{"formula": "NaSnI3", "sg": "No. 44", "xc": "r²SCAN+rVV10", "mean electron mass [m_e]": 0.21}
{"formula": "LuAlF6", "sg": "No. 132", "xc": "r2SCAN", "net moment [μB/atom]": 0.0}
{"formula": "RbSrBi", "sg": "No. 62", "xc": "r²SCAN+rVV10", "computed band gap [eV]": 1.2}
{"formula": "Y2RuCl2", "sg": "R-3m", "xc": "r²SCAN+rVV10", "volume [Å³/atom]": 24}